First-principles data

At the PBEsol level, Rb2VF4 [I4/mmm] shows a magnetic moment per atom of 0.00 Bohr magnetons per atom.

At the TM level, eta-trimanganese dinitride (-1.5% (001) biaxial strain) shows a magnetic moment per atom of 0.00 Bohr magnetons per atom.

According to AM05, ilmenite-type MnZnO₃ has a magnetic moment per atom of 0.60 Bohr magnetons per atom.

According to OFR2, AgPtMn [I4mm] has a magnetic moment per atom of 1.39 Bohr magnetons per atom.

According to LDA+SOC, χ-Co₃W has a magnetic moment per atom of 0.15 Bohr magnetons per atom.

According to HSE03, vanadium(IV) oxide [P6₃/mmc] has a magnetic moment per atom of 0.33 Bohr magnetons per atom.

According to PBEsol, InFeBa₂O₆ [Fm3̄m] (remark: not the ground state) has a magnetic moment per atom of 0.30 Bohr magnetons per atom.

According to HSE06, MnSrCs₂I₂Br₄ [I4/mmm] has a magnetic moment per atom of 0.50 Bohr magnetons per atom.